DFT results

Compound  Case  Method  Remark  Result
compacted SiO$_2$ glass  one Ar atom  rev-vdW-DF2 on r²SCAN+rVV10 geometries  not checked against measurements; the glass is a bond-switching model  5-cell median of the bottleneck energy on the easiest permeation path through the glass, relative to the permeant in vacuum 2.29 eV; 5-cell median of the bottleneck energy on the easiest diffusion path through the glass, relative to the most stable site 2.31 eV
glassy phosphosilicate network of composition Si$_{32}$P$_4$O$_{74}$ with 0.125 P atoms per Si  one Cl2 molecule, at the bottleneck of one simulation cell, within a ring of 9 Si, 1 P and 10 O, centered 1.9 Å from the nearest atom of the unperturbed glass, shortest contact Cl···O 2.76 Å  r²SCAN on r²SCAN+rVV10 geometries  not checked against measurements; the glass is a bond-switching model  activation energy for permeation, from the gas phase to the top of the easiest path through the glass 1.94 eV; migration barrier from the lowest-energy site to the highest saddle point on the most favorable path through the glass 1.54 eV